MoAg7 (space group I4/mmm) was studied in EAM (force field) (remark: not the ground state), where its compression modulus equals 100 GPa.
Fe5Pt6Co (space group Cmmm) was studied in PET-OMat-S (machine-learned potential), where its compression modulus equals 194 GPa.